Calculations on the (110) surface of HfMnIr2 (space group Fm-3m) (8.9 Å film) with r2SCAN+rVV10 yield a work function of 4.58 eV.
Calculations on the NbSn₂(101) surface (space group #140) (8.6 Å film) with HSEsol yield a work function of 4.42 eV.
Calculations on the PdCuIn₄(100) surface (space group #97) (9.9 Å film) with r2SCAN+SOC yield a work function of 3.88 eV.
Calculations on the WVO₄(001) surface (space group #113) (11.1 Å film) with rMS-RPBEl yield a work function of 4.67 eV.